First-principles data

Crystal	Symmetry	System	Theory	Remark	Oxygen-17 quadrupole coupling constant (QCC) [MHz]	Voronoi atomic spin population ρ [electrons]
α-Al₂O₃	-	La_Al–Hᵢ, charge 0, spin 1/2, about C1 symmetry, nucleus: O with 3 Al at 1.82 to 1.94 Å, 1 H at 1.97 Å and 1 La at 2.15 Å, 1.97 Å from the atom with the most spin	r2SCAN on HSE06 geometries	this charge is never the stable one	3.68	0.049
baddeleyite-type HfO₂	-	Si_Hf–W_Hf, charge +1, spin 1/2, about C1 symmetry, nucleus: O with 1 W at 1.99 Å and 2 Hf at 2.10 to 2.14 Å, 1.99 Å from the atom with the most spin	r2SCAN on HSE06 geometries	-	-2.50	0.043
β-Ga2O3	C2/m	Li on Ga's site next to interstitial Li, charge 0, spin 1/2, on the Ga site with 4 O at a mean 1.84 Å, about C1 symmetry, nucleus: O with 2 Ga at 1.88 to 2.00 Å and 1 Li at 1.90 Å, with the most spin	r2SCAN on HSE06 geometries	a lower, rearranged state exists	-10.7	0.717
monoclinic ZrO2	P21/c	Al on Zr's site next to Ta on Zr's site, charge +1, spin 1/2, about C1 symmetry, nucleus: O with 3 Zr at 2.04 to 2.18 Å, 2.98 Å from the atom with the most spin	r2SCAN on HSE06 geometries	a lower, rearranged state exists	-0.96	0.025